Computed values

| Crystal | System | Method | Remark | Net spin on the atom (in its Voronoi cell) [electrons] |
|---|---|---|---|---|
| c-Si | Mo_i defect, charge +1, spin 1/2, about C3v symmetry, nucleus: Si with 4 Si at 2.35 to 2.36 Å, 4.5 Å from the atom with the most spin, mean of 6 alike | r²SCAN on HSE06 geometries | sensitive to the k-mesh | 0.002 |